DFT results

When a C atom (bonded to 3 H and O) of intact adsorbed MeOH on bare Si(111), with adatoms and rest atoms (2×2) (coverage 0.65 per nm²) is calculated with r²SCAN ΔSCF on r²SCAN+rVV10 geometries (remark: not checked against measurements; the real surface's full reconstruction is left out), the initial-state part of the C 1s shift (relative to C bonded to 3 H and O in gaseous MeOH) is 2.25 eV.
When a C atom (in C7H17HfN2O2; bonded to H and 2 O) of the adsorbed product of the step O-Hf(NEtMe)3* + HCOOH → O-Hf(NEtMe)2(O2CH)* + HNEtMe (earlier: Hf(NEtMe)4 binds at O-H and loses NEtMe as HNEtMe) on α-cristobalite SiO$_{2}$ (101) with silanol number α$_{OH}$ = 4.9 nm⁻² (single silanols) (coverage 0.61 × 10¹⁴ cm⁻²) is calculated with r²SCAN ΔSCF on r²SCAN+rVV10 geometries (remark: not checked against measurements; the product may have lower forms), the initial-state part of the C 1s BE shift, referenced to C bonded to H and 2 O in gaseous HCOOH is 0.88 eV.
When a C atom (in CH3Al; bonded to 3 H and Al) of the adsorbed product of the step AlMe2* → AlMe* + Me* (earlier: AlMe3 monomer dissociates at its bond to Me) on bare Cu(111) (coverage 1.14 per nm²) is calculated with r²SCAN ΔSCF on r²SCAN+rVV10 geometries (remark: not checked against measurements; the product may have lower forms), the initial-state part of the C 1s shift (relative to C bonded to 3 H and Al in gaseous AlMe3, after adding the adsorbate-free surface's work function) is 1.31 eV.
When a C atom (bonded to O and Co; one of 2 alike) of intact adsorbed CoCp(CO)2 on MgO(100) (clean surface) (coverage 0.71 × 10¹⁴ cm⁻²) is calculated with r²SCAN ΔSCF on r²SCAN+rVV10 geometries (remark: not checked against measurements), the initial-state part of the C 1s shift (relative to C bonded to O and Co in gaseous CoCp(CO)2) is 0.70 eV.
When a C atom (bonded to 3 H and Si; one of 3 alike) of intact adsorbed SiMe3(OMe) on clean c-TaN(100) with a distorted structure (coverage 0.65 × 10¹⁴ cm⁻²) is calculated with r²SCAN ΔSCF on r²SCAN+rVV10 geometries (remark: not checked against measurements; the thin slab distorts; the surface is metastable, as it has a lower form; the slab is probably too thin, so it may be 0.4 eV off; at best metastable, as a reacted form is lower), the initial-state part of the C 1s shift (relative to C bonded to 3 H and Si in gaseous SiMe3(OMe), after adding the adsorbate-free surface's work function) is 1.19 eV.